First-principles data

Crystal  System  Functional  Remark  Result
cyclo[CH(O)CHCHCHCHCH]* + O* → cyclo[CCHCHCH(O)CHCH]* + OH* on Ir(100)  -  RPBE//rev-vdW-DF2  not checked against measurements  reaction energy (each species adsorbed separately) -0.08 eV
reaction CH* → C* + H* on Si-terminated tetragonal WSi2(112) precovered with 4.8 F per nm²  slab area 1.24 × 10⁻¹⁴ cm² per cell  optB88-vdW//rev-vdW-DF2  not checked against measurements; the surface itself rearranges  reaction energy (each species adsorbed separately) 1.15 eV
Si(111)-(2×2) adatom and rest-atom structure, clean  etch step XeF2(g) → F (on 1 Si) + XeF (on 1 Si) (XeF2 breaking its Xe-F bond), periodic surface cell, 1.54 nm² in area  RPBE//r2SCAN+rVV10  not checked against measurements  reaction energy (from the separated reactants to the product) -3.63 eV
N₂O* → N₂* + O* on Ru(0001) at an hfac precoverage of 1.3 nm⁻²  1.59 nm² cell, hfac: hexafluoroacetylacetonate  optB88-vdW//rev-vdW-DF2  not checked against measurements  reaction energy (each species adsorbed separately) -3.13 eV
fluorinated rutile GeO₂(110) slab with a terminal F density of 5.6 nm⁻² and a bridging F density of 5.6 nm⁻²  etch step *GeF2 + *O + HF(g) + HF(g) → *GeF2-F + *O-H + HF(g) (HF splitting its H-F bond over GeF2 and O, with a second HF as the proton's relay), site Ge initially bonded to O at 1.84, 1.84, 1.86, 1.86 Å and F at 1.92, 1.92 Å, 1.07 nm² cell  HSE06-D3(BJ)//r2SCAN+rVV10  not checked against measurements; other bonds change too; sensitive to the slab's thickness; the product isn't quite the equation's  reaction energy (from the separated reactants to the separated products) 1.30 eV; reaction energy (from the separated reactants to the adsorbed products, before desorption) 1.10 eV; desorption energy of the gaseous product 0.20 eV
reaction cyclo[C(CHCH₃)CHCHCHCH]* → cyclo[C(CHCH₂)CHCHCHCH]* + H* on Al-terminated Ni₂Al₃(101̄1)  -  RPBE//rev-vdW-DF2  not checked against measurements  reaction energy (each species adsorbed separately) -0.08 eV
the reaction AlH(CH3)2Cl* → Al(CH3)2Cl* + H* on Al-terminated NiAl(100)  -  r2SCAN+rVV10//rev-vdW-DF2  this method puts whole depositions too far uphill; a bond is so stretched that an adsorbate may be little more than its pieces  reaction energy (each species adsorbed separately) -0.11 eV
reaction Ti(CH3)2Cp2* + H* → Ti(CH3)Cp2* + CH4* on Si/Ti-terminated C54-TiSi2(131) (axes a < b < c)  -  optB88-vdW//rev-vdW-DF2  this method puts whole depositions too far uphill; an adsorbate's ring lies on the surface, and has nearly left its metal  reaction energy (each species adsorbed separately) -1.46 eV
the reaction CH2CCH(CH2)O* + O* → CH2CH(O)CCH* + OH* on Rh(100)  -  r2SCAN+rVV10//rev-vdW-DF2  not checked against measurements  reaction energy (each species adsorbed separately) -0.39 eV
β-Si3N4(0001) with 6.0 NH2 and 6.0 NH per nm²  reaction N-SiH2(NHtBu)* + NH2 → N-SiH(NH2)(NHtBu)* + H (ligand's substitution by a radical; following N-H* + SiH2(NHtBu)2 → N-SiH2(NHtBu)* + tBuNH2; the grafted Si is bonded to one NH of the surface), 1.50 nm² cell  r2SCAN+rVV10  not checked against measurements  reaction energy (from the separated reactants to the separated products) -0.71 eV
CHC(ads) → CH(ads) + C(ads) on tetragonal MoSi₂(110) with mixed Mo–Si termination  -  optB88-vdW//rev-vdW-DF2  not checked against measurements  reaction energy (each species adsorbed separately) -1.05 eV
reaction HfCp2Cl2* → HfCp2Cl* + Cl* on Si-terminated HfSi(210) (axes b < c < a)  -  RPBE//rev-vdW-DF2  this method puts whole depositions too far uphill  reaction energy (each species adsorbed separately) 0.38 eV
amorphous Al3O3N  reaction Al-N + NH3 → Al-NH2 + H-N of one molecule with one Al-N bond, at one 1.91 Å bond picked as typical, with the attacked Al bonded to 1 O and 3 N, and the leaving N to 4 Al at angles of 87°, 113° and 114° to the bond  r2SCAN on r2SCAN+rVV10 geometries  the same calculation in r2SCAN+rVV10 missed its lab check on reaction energies; a learned potential made the glass; other bonds change too; the search is unsure in glasses with a metal; the attacked bond doesn't fully break  reaction energy (from the free gas and the empty glass, negative if favourable) 2.19 eV
bare Ta(110)  reaction AlCl3 → AlCl2* + Cl* (dissociative adsorption), 1.23 nm² cell  r2SCAN+rVV10  not checked against measurements  reaction energy (from the separated reactants to the product, at the best site found) -3.68 eV
the reaction Co(tmeda)Cl* → CoCl* + tmeda* on Co(0001)  tmeda: tetramethylethylenediamine  optB88-vdW//rev-vdW-DF2  this method puts whole depositions too far uphill; a pose with a barely broken bond is lower  reaction energy (each species adsorbed separately) 0.47 eV
(0001) surface of LaF₃  ligand transfer F* + BCl3 → Cl* + BFCl2, which hands Cl to a top La atom (originally bonded to 9 F; already with 1 Cl in place of as many F), periodic surface cell, 1.33 nm² in area  r2SCAN+rVV10  not checked against measurements; other bonds change too  reaction energy (from the most strongly bound state found to the separated products) 1.27 eV
amorphous phase of GeS₂  reaction Ge-S + H2S → Ge-SH + H-S of one molecule with one Ge-S bond, attack on the Ge of an GeS3 unit at one 2.15 Å bond chosen for a low saddle point, leaving S shared by 2 Ge with a bridging angle of 105°  r2SCAN on r2SCAN+rVV10 geometries  the same calculation in r2SCAN+rVV10 missed its lab check on reaction energies; a learned potential made the glass; the attacked bond doesn't fully break  reaction energy (from the free gas and the empty glass, negative if favourable) -0.63 eV
reaction CO* → C* + O* on Ru/Si-terminated CsCl-type RuSi(110) precovered with 6.2 CO per nm²  slab area 0.97 × 10⁻¹⁴ cm² per cell  optB88-vdW//rev-vdW-DF2  not checked against measurements  reaction energy (each species adsorbed separately) 0.45 eV
MoO(HCl)(NH₂)Cl₃* → MoO(NH₂)Cl₃* + HCl* on the Mo/N-terminated β-Mo₂N(001) surface  -  r2SCAN+rVV10//rev-vdW-DF2  this method puts whole depositions too far uphill  reaction energy (each species adsorbed separately) -2.01 eV
reaction Al(CH3)* → Al* + CH3* on Al/Cu-terminated η2-CuAl(001) (axes b < c < a)  -  rev-vdW-DF2  this method puts whole depositions too far uphill  reaction energy (each species adsorbed separately) -0.15 eV
AlHCl* → AlCl* + H* on θ-CuAl₂(101) (Al/Cu-terminated)  -  optB88-vdW//rev-vdW-DF2  this method puts whole depositions too far uphill  reaction energy (each species adsorbed separately) -0.10 eV
*C₂H₅ → *CH₃CH + *H on the Al/Ru-terminated RuAl(110) facet  -  rev-vdW-DF2  not checked against measurements  reaction energy (each species adsorbed separately) -0.31 eV
α-cristobalite SiO2(101) with 4.9 single silanols per nm²  etch step (*O)3Si(OH) + HF(g) + NH3(g) → (*O)2SiF(OH) + *OH + NH3(g) (HF breaking the Si-O back bond, with NH3 as the proton's relay), 1.63 nm² cell  ωB97M-V//r2SCAN+rVV10 with a CCSD(T) cluster correction  not checked against measurements  reaction energy (from the separated reactants to the separated products) 0.04 eV
bare wurtzite ZnO(10-10)  reaction H2 → H* + H* (dissociative adsorption), simulation box cross-sectional area: 1.34 nm2  HSE06-D3(BJ)//r2SCAN+rVV10  not checked against measurements; a product with both H on O may be much lower  reaction energy (from the separated reactants to the product) -0.44 eV